First-principles data

When interstitial H at the asymmetric 70° grain boundary (10 -6 -4 1)/(8 -6 -2 -9) in hcp Ru (site ranked 102 of 112 from the most stable by a learned potential, 0.99 solute atoms per nm²) is calculated with DFT (r2SCAN), the nearest-neighbor H-Ru distance (shortest) is 1.76 Å, the Bader charge q_B of the H impurity is -0.27 e and the Voronoi polyhedron volume of the H impurity is 8.2 Å3.
We ran DFT (r2SCAN) on an In atom (neighbours O at 2.07, 2.09, 2.12, 2.19 and 2.20 Å; nearest metal Ga at 3.00 Å; 4.5 Å from the defect) at an O vacancy (charge +1; the missing O was bonded to 3 Ga; nearest metals Ga at 1.7 Å, Ga at 2.1 Å, Ga at 2.4 Å, Ga at 3.4 Å and In at 3.6 Å) in amorphous In-Ga-Zn-O (In:Ga:Zn = 1:4:1) (remark: not checked against measurements; a learned potential made the glass; this method's Ga and In couplings were 30 to 70% too small in two measured radicals; the isotropic part lacks core polarization; this form is never the stable one in HSE06) and found that its ¹¹⁵In hyperfine tensor average (A_xx + A_yy + A_zz)/3 is 48.9 MHz, its smallest-magnitude principal value of the ¹¹⁵In hyperfine tensor is 47.2 MHz, its ¹¹⁵In hyperfine coupling tensor principal component (intermediate in magnitude) is 47.8 MHz and its largest-magnitude eigenvalue of the In-115 hyperfine matrix is 51.8 MHz.
We ran scalar-relativistic MP2 on the isolated neutral Zr–Re diatomic system (lowest electronic state found, head-on collision, by centre-of-mass energy) (remark: not checked against measurements) and found that its minimum interatomic separation R_min in a collision at 300 eV is 0.939 Å and its minimum interatomic separation R_min in a collision at 1000 eV is 0.706 Å.
We ran r2SCAN+rVV10 on wurtzite Al₀.₇₅Sc₀.₂₅N with Be on 18.8% of the cation sites and compensating vacancies on 6.25% of the N sites (stress-free, one quasi-random Al27Sc12Be9N45 cell, single domain) (remark: not checked against measurements) and found that its elastic constant C11 is 266 GPa, its elastic constant C12 is 133 GPa, its elastic constant C13 is 121 GPa, its elastic constant C33 is 179 GPa and its elastic constant C44 is 100 GPa.
When germanium–hydrogen bond cleavage by HF in aqueous media for germanium modeled as a GeH(GeH₃)₂–H cluster (3 further explicit waters, etchant at 1 mol/L, direct path with no adduct) is calculated with r2SCAN-D4/SMD//B3LYP-D4 (remark: this method missed its lab check; the change with temperature is unreliable; ωB97M-V's barriers for Ge and SiGe are far above those from measured etch rates), the log10 k (Eyring, per bond, k in s⁻¹, 80 °C, 1 M etchant) is -7.6.
When an O atom (bonded to 1 In, 1 Ga and 1 Zn; 3.17 Å from the defect) at interstitial H (charge -1; as H on metal; nearest metals Ga at 1.5 Å, Ga at 2.8 Å, Zn at 3.0 Å, Ga at 3.1 Å and Zn at 3.7 Å) in low-density a-InGaZnO₄ model with ρ = 5.24 g·cm⁻³ is calculated with LAK on r2SCAN geometries (remark: such values missed their lab check; a learned potential made the glass; usually not the lowest form at this charge), the NQCC C_Q for ¹⁷O is 4.02 MHz.
We ran PBEsol on rescaled r2SCAN geometries on an unsupported (100) film with a thickness of 1.02 nm, made of Al₃Sc [Pm3̄m] (5 atomic layers, both faces Al-terminated, 300 K, current along [011]) (remark: not checked against measurements) and found that its width-normalised Sharvin conductance G_Sh/W is 6.82 G₀/nm, its specific ballistic conductance G_b/A is 0.519 ×10¹⁵ S/m², its ballistic conductance per unit area relative to bulk is 0.900 and its conductivity ratio σ/σ_bulk assuming equal, constant relaxation times is 0.823.
When Ta [Im-3m] (in tension along [110], other stresses relaxed) is calculated with DFT (r2SCAN) (remark: past the first instability in r2SCAN), the true stress σ at a tensile strain of 25% is 32.4 GPa, the true stress σ at a tensile strain of 27.5% is 33.8 GPa, the true stress σ at a tensile strain of 30% is 34.8 GPa, the true stress σ at a tensile strain of 32.5% is 35.4 GPa, the true stress σ at a tensile strain of 35% is 35.6 GPa and the true stress σ at a tensile strain of 37.5% is 35.3 GPa.
We ran optB88-vdW//rev-vdW-DF2 on NH₂ overlayer on tetragonal MoSi₂(112) with Si termination (1.24 nm² cell) (remark: not checked against measurements; the surface itself rearranges) and found that its adlayer formation energy per adsorbate at 4.8/nm², with gaseous NH₃ and H₂ as reference states is -0.92 eV, its adlayer formation energy per adsorbate at 6.5/nm², with gaseous NH₃ and H₂ as reference states is -0.87 eV, its adlayer formation energy per adsorbate at 8.1/nm², with gaseous NH₃ and H₂ as reference states is -0.81 eV, its adlayer formation energy per adsorbate at 9.7/nm², with gaseous NH₃ and H₂ as reference states is -0.72 eV, its adlayer formation energy per adsorbate at 12.9/nm², with gaseous NH₃ and H₂ as reference states is -0.55 eV and its adlayer formation energy per adsorbate at 13.7/nm², with gaseous NH₃ and H₂ as reference states is -0.48 eV.
We ran RPBE on Al self-diffusion along the Σ7 (321)[-111] symmetric tilt grain boundary in fcc Al (remark: the same calculation in r2SCAN missed its lab check) and found that its E_m of the Al vacancy along [1̄11] is 0.34 eV, its E_m of the Al vacancy along [14̄5] is 0.34 eV, its E_m(Al_i) along [1̄11], self-interstitial is 0.56 eV and its E_m(Al_i) along [14̄5], self-interstitial is 0.56 eV.
When a 2-atom Ta cluster on hydroxylated α-Al2O3(0001), with 15.3 bridging OH per nm² (lowest heaped or upright form) is calculated with r2SCAN+rVV10, the shortest Ta-Ta internuclear distance in the cluster is 2.26 Å, the closest contact with a surface H atom is 2.10 Å, the Bader net charge on the supported cluster (positive = electron-deficient) is 0.27 e, the μ_spin(cluster), Hirshfeld is 0.2 μB and the adhesion energy of the cluster to the support, without cluster relaxation energy (positive = attractive) is 2.25 eV.
When an O atom (bonded to 2 In and 2 Zn at 2.07 to 2.29 Å) in amorphous In-Zn mixed oxide with a molar In-to-Zn ratio of 1:3 (defect-free, quenched sample 3) is calculated with DFT (r2SCAN) (remark: such values missed their lab check; a learned potential made the glass), the NQCC C_Q for ¹⁷O is -2.34 MHz and the η_Q is 0.40.
We ran LAK on r2SCAN geometries on an O atom (bonded to 1 Ga and 2 Zn; 3.06 Å from the defect) at interstitial H (charge -1; as H on metal; nearest metals Zn at 1.7 Å, Zn at 1.7 Å, In at 2.5 Å, Ga at 3.0 Å and Zn at 3.2 Å) in amorphous In-Ga-Zn-O (In:Ga:Zn = 2:1:1) (remark: such values missed their lab check; a learned potential made the glass; usually not the lowest form at this charge) and found that its NQCC C_Q for ¹⁷O is 3.98 MHz.
When interstitial F next to interstitial H in monoclinic HfO2 [P21/c] (charge +1, spin 1/2, about C1 symmetry, nucleus: Hf with 7 O at 2.04 to 2.24 Å, 4.25 Å from the atom with the most spin) is calculated with hybrid DFT (HSE06) (remark: the isotropic part lacks core polarization), the ¹⁷⁷Hf Fermi contact hyperfine interaction is 10.9 MHz and the dipolar ¹⁷⁷Hf hyperfine coupling constant T (A∥ = a_iso + 2T) is 2.61 MHz.
When the reaction Mo((CH3)3CN)2(C2H4)Cl* → Mo((CH3)3CN)2Cl* + C2H4* on Mo(110) is calculated with optB88-vdW//rev-vdW-DF2 (remark: this method puts whole depositions too far uphill), the surface reaction energy ΔE, each adsorbate in its own cell is -0.22 eV.
We ran DFT-PBEsol on HfO₂:Ti (6.25 cat%) in the monoclinic P21/c phase (clamped to the polar phase's (001) plane at +1% biaxial strain, in its own lowest orientation, one quasi-random Hf30Ti2O64 cell) (remark: not checked against measurements) and found that its orientationally averaged static dielectric constant, clamped cell is 20.2, its out-of-plane static permittivity at fixed strain, long axis along the film normal and twofold axis in plane is 16.4, its average high-frequency dielectric constant ε_∞ is 5.12, its lowest principal clamped static permittivity ε^S is 16.0, its ε_2^S (static, ε_1^S ≤ ε_2^S ≤ ε_3^S, principal values) is 21.9 and its largest principal low-frequency dielectric constant, clamped (fixed strain) is 22.7.